Computed values

Crystal, Space group, Case, Theory, Remark, Result
KSr₂Nb₃O₁₀, P4/mmm, -, r2SCAN+D3(BJ)-ATM, -, mean electron effective mass 0.44 m_e
ScPdGa, P6̄m2, -, r2SCAN meta-GGA, -, density 7.047 g/cm³; mean distance to the nearest neighbour 2.671 Å; lattice constant a 4.365 Å; lattice constant c 3.158 Å; mean distance from the Pd site to its 3 nearest neighbours 2.520 Å
SnGe, C2/m, at 2 GPa, r2SCAN meta-GGA, -, longest distance from Ge to its first shell of neighbours 2.631 Å; change in volume -3.349 %
Zr₃Nb₂MoN₆, P3m1, -, HSE06 hybrid DFT, -, volume 11.0 Å³/atom
Fe₂SnGe, Fm3̄m, -, mBEEF, -, volume 13.2 Å³/atom
In2Ga4P3Sb3, P3m1, on the lattice of In2Ga4P3As3, rev-vdW-DF2, -, theoretical band gap 0.00 eV
LaYGeMoO₈, I4̄, -, r2SCAN+D3(BJ), doubtful: the cell and its end members may not have kept one structure, energy of mixing from La2GeMoO8 and Y2GeMoO8 in the I-4 structure 13.80 meV/atom
SrAl₂C₂, P3̄m1, "+1% biaxial strain in the (0001) plane, other dimensions held", HSE06 hybrid DFT, -, theoretical band gap 1.14 eV
SrMgOTe, P6₃mc, -, r2SCAN+D3(BJ)-ATM, -, volume 24.4 Å³/atom
Al₃P₂As, P6₃mc, -, r2SCAN meta-GGA, -, mean electron effective mass 0.34 m_e
Sc₂Ge, P6₃/mmc, -, HSE12+SOC, -, volume 19.5 Å³/atom
SbInF6, R-3, -, r2SCAN meta-GGA, doubtful, density 4.424 g/cm³; lattice constant a 5.490 Å; lattice constant c 15.12 Å
Ca₅Mg, P6̄2m, -, HISS+SOC, "doubtful: the average over energy may be far from the value at the Fermi level itself, and can even change the other way", density of states within about 0.2 eV of the Fermi level 0.663 states/eV per atom
Zr₂Mo₃Al, R3̄m, -, GGA-PBEsol, -, density of states within about 0.2 eV of the Fermi level 0.863 states/eV per atom; shear modulus (Hill average) 65.59 GPa; Young's modulus (Hill average) 175.1 GPa; elastic constant C11 286.2 GPa; elastic constant C12 169.1 GPa; elastic constant C13 98.70 GPa
CoSi₂ (cobalt disilicide), I4/mcm, at 1.5 GPa, HSE06 hybrid DFT, without LO-TO splitting, highest zone-center phonon frequency 450 cm-1
AlP₃, R3̄m, -, PET-MAD-S 1.6 (machine-learned potential), -, formation energy -0.26 eV/atom
CaZr₂SeO₈, Cmmm, -, HSE06+BSE, -, binding energy of the lowest direct exciton 0.720 eV; refractive index at 589 nm with excitons 2.105
As₂SiO₅, Cmc2₁, -, r2SCAN meta-GGA, doubtful, mean electron effective mass 0.80 m_e
BaSr₅O₆, P6̄2m, -, rigid-ion Morse (force field), -, bulk modulus 69 GPa
SrCu₃SO₃, Pm, -, r2SCAN+D3(BJ)-ATM, -, density of states within about 0.4 eV of the Fermi level 0.305 states/eV per atom
NaLiSn₂Br₆, R3, -, GGA-PBEsol, -, density 4.091 g/cm³; mean distance to the nearest neighbour 2.789 Å; lattice constant a 7.329 Å; lattice constant c 19.55 Å; mean distance from the Br site to its 4 nearest neighbours 2.909 Å
ZrNi₂P₂, P3̄m1, -, PET-OMat-S (machine-learned potential), -, lowest optical phonon at the zone centre (negative if imaginary) 133.5 cm⁻¹
Al₃BN₂Sb₂, P3m1, -, HISS, -, volume 16.3 Å³/atom
BaTa₂O₆ (barium metatantalate), P3̄1m, -, GGA-PBEsol, -, volume 15.4 Å³/atom